Calculated properties

PBEsol ΔSCF on r2SCAN geometries predicts that the Inᵢ defect in InP (indium(III) phosphide) (charge +3, atom: P with 5 In at 2.58 to 2.71 Å, 2.6 Å from the defect) (remark: such values missed their lab check, which had only other elements; one k-point can split like atoms by about 0.3 eV) has a P 2p core-level shift relative to the perfect crystal of 0.94 eV.